Calculated properties

non-crystalline In–Ga–Zn oxide with [In]:[Ga]:[Zn] = 5:1:3, Zn atom (bonded to 5 O; 3.62 Å from the defect) at interstitial H (charge -1; as a hydroxyl; nearest metals In at 2.4 Å, In at 2.6 Å, In at 2.6 Å, Ga at 2.7 Å and In at 3.0 Å); r²SCAN (remark: not checked against measurements; a learned potential made the glass; the structure isn't a minimum in HSE06; it may ionize in a larger cell; metals trap two of the electrons, and in HSE06 such forms are almost never as stable as charge +1; without the cell's charged background, about 0.2 eV higher per unit of positive charge; with the core hole its sign may differ); Zn 1s XPS binding energy shift (initial-state approximation) referenced to the mean of all Zn sites in the defect-free film: -0.12 eV; initial-state ΔBE(Zn 1s) vs. the same atom without the defect: -0.01 eV
non-crystalline In–Ga–Zn oxide with [In]:[Ga]:[Zn] = 4:2:3, Zn atom (bonded to 3 O; to 4 O without the defect; 1.73 Å from the defect) at an O vacancy holding one H (charge -1; as H on metal; the missing O was bonded to 2 In and 2 Ga; nearest metals In at 1.5 Å, Zn at 1.7 Å, In at 2.3 Å, Ga at 2.8 Å and Ga at 3.7 Å); r²SCAN (remark: not checked against measurements; a learned potential made the glass; metals trap two of the electrons, and in HSE06 such forms are almost never as stable as charge +1; without the cell's charged background, about 0.2 eV higher per unit of positive charge; with the core hole its sign may differ); Zn 1s XPS binding energy shift (initial-state approximation) referenced to the mean of all Zn sites in the defect-free film: 0.86 eV; initial-state ΔBE(Zn 1s) vs. the same atom without the defect: 1.04 eV
amorphous InGaZnO4 of low density (5.53 g/cm³), Zn atom (bonded to 4 O; 3.67 Å from the defect) at an O vacancy (charge 0; the missing O was bonded to 1 In and 2 Ga; nearest metals Ga at 1.6 Å, In at 1.7 Å, Ga at 2.5 Å, Zn at 3.0 Å and Ga at 3.5 Å); r²SCAN (remark: not checked against measurements; a learned potential made the glass; with the core hole its sign may differ); Zn 1s XPS binding energy shift (initial-state approximation) referenced to the mean of all Zn sites in the defect-free film: -0.24 eV; initial-state ΔBE(Zn 1s) vs. the same atom without the defect: 0.03 eV
In-Zn-O in the amorphous phase (In:Zn at. ratio 1:5), Zn atom (bonded to 4 O; to 5 O without the defect; 3.95 Å from the defect) at an O vacancy (charge +2; the missing O was bonded to 2 In and 2 Zn; nearest metals In at 1.8 Å, Zn at 2.2 Å, Zn at 2.5 Å, In at 2.9 Å and Zn at 3.2 Å); r²SCAN (remark: not checked against measurements; a learned potential made the glass; without the cell's charged background, about 0.2 eV higher per unit of positive charge; with the core hole its sign may differ); Zn 1s XPS binding energy shift (initial-state approximation) referenced to the mean of all Zn sites in the defect-free film: -0.23 eV; initial-state ΔBE(Zn 1s) vs. the same atom without the defect: 0.11 eV